DFT results

r²SCAN+rVV10 run on ReNb2S3Se3 in #156 (remark: doubtful: it includes the strain energy of another functional's geometry) finished: ΔE_f = -0.76 eV/atom